{"formula": "bare (100) face of TiN", "case": "bis(tert-butylimido)bis(dimethylamido)molybdenum adsorbed on a full inhibitor layer of butanethiol (bound by BuSH → C4H9S* + ½ H2; 5.6 per nm²), cell footprint 1.78 nm², gas pressure set to 10 Pa", "xc": "transition-state theory on rev-vdW-DF2//r2SCAN+rVV10", "remark": "not checked against measurements; the reference layer relaxed to a lower form; with estimated vibrations", "log10(equilibrium coverage) of the molecularly adsorbed species at 250 °C, as a fraction of sites and with reactions neglected": -11.8}
{"formula": "clean tungsten (110) surface", "case": "bis(tert-butylimido)bis(dimethylamido)molybdenum adsorbed on a full inhibitor layer of trimethoxy(propyl)silane (bound by Si(nPr)(OMe)3 → SiC5H13O2* + CH2O* + ½ H2; 2.0 per nm²), less one molecule per cell,, cell footprint 1.48 nm², gas pressure set to 10 Pa", "xc": "transition-state theory on r2SCAN+rVV10", "remark": "not checked against measurements; the reference layer relaxed to a lower form; with estimated vibrations", "log10(equilibrium coverage) of the molecularly adsorbed species at 250 °C, as a fraction of sites and with reactions neglected": -0.2}
{"formula": "non-crystalline HfO₂ with 6.7 surface OH groups per square nanometer", "case": "MoO2Cl2 adsorbed on a full inhibitor layer of acetic acid (bound by AcOH + OH* → C2H3O2* + H2O; 6.7 per nm²), cell footprint 1.19 nm², gas pressure set to 10 Pa", "xc": "transition-state theory on r2SCAN+rVV10", "remark": "not checked against measurements; one patch of a glass that a learned potential made; with estimated vibrations", "log10(equilibrium coverage) of the molecularly adsorbed species at 400 °C, as a fraction of sites and with reactions neglected": -6.0}
{"formula": "clean ruthenium (0001) surface", "case": "trimethylaluminium adsorbed on a full inhibitor layer of acetic acid (bound by AcOH → C2H3O2* + ½ H2; 7.6 per nm²), cell footprint 1.57 nm², gas pressure set to 10 Pa", "xc": "transition-state theory on optB88-vdW//r2SCAN+rVV10", "remark": "not checked against measurements; the inhibitors move aside, over an unknown barrier; with estimated vibrations", "log10(equilibrium coverage) of the molecularly adsorbed species at 250 °C, as a fraction of sites and with reactions neglected": -6.4}
{"formula": "methylated amorphous SiO₂ with 2.8 Si-CH₃/nm² and 1.4 OH/nm² (model of SiOCH)", "case": "RuO4 adsorbed on a full inhibitor layer of methanesulfonic acid (bound by MeSO3H + OH* → CH3SO3* + H2O; 0.7 per nm²), cell footprint 1.45 nm², gas pressure set to 10 Pa", "xc": "transition-state theory on HSE06-D3(BJ)//r2SCAN+rVV10", "remark": "not checked against measurements; one patch of a glass that a learned potential made; the slab may have a lower form; with estimated vibrations", "log10(equilibrium coverage) of the molecularly adsorbed species at 250 °C, as a fraction of sites and with reactions neglected": -6.2}
{"formula": "β-Si3N4(0001) with 6.0 OH and 6.0 NH per nm²", "case": "tetraisopropoxohafnium adsorbed, 1.50 nm² cell, gas at 10 Pa", "xc": "transition-state theory on optB88-vdW//r2SCAN+rVV10", "remark": "not checked against measurements; the slab has a lower form", "log10(equilibrium coverage) of the molecularly adsorbed species at 250 °C, as a fraction of sites and with reactions neglected": -0.6}
{"formula": "non-crystalline Al₂O₃ with 7.2 surface OH groups per square nanometer", "case": "HfCl4 adsorbed on a full inhibitor layer of (dimethylamino)trimethylsilane (bound by SiMe3(NMe2) + H* → SiC3H9* + C2H7N; 2.7 per nm²), cell footprint 1.11 nm², gas pressure set to 10 Pa", "xc": "transition-state theory on rev-vdW-DF2//r2SCAN+rVV10", "remark": "not checked against measurements; one patch of a glass that a learned potential made; the slab has a lower form; with estimated vibrations", "log10(equilibrium coverage) of the molecularly adsorbed species at 250 °C, as a fraction of sites and with reactions neglected": -9.7}
{"formula": "clean copper (111) surface", "case": "tetrakis(dimethylamido)hafnium adsorbed on a full inhibitor layer of pyrrole (bound by pyrrole → C4H4N* + ½ H2; 4.0 per nm²), less one molecule per cell,, cell footprint 1.48 nm², gas pressure set to 10 Pa", "xc": "transition-state theory on rev-vdW-DF2//r2SCAN+rVV10", "remark": "not checked against measurements; the inhibitors move aside, over an unknown barrier; with estimated vibrations", "log10(equilibrium coverage) of the molecularly adsorbed species at 250 °C, as a fraction of sites and with reactions neglected": -10.0}